DFT results

1. stibnite S₃Sb₂, potassium interstitial defect: hybrid DFT (HSE06) distance from the K atom to its nearest neighbour, S (charge +1) 2.87 Å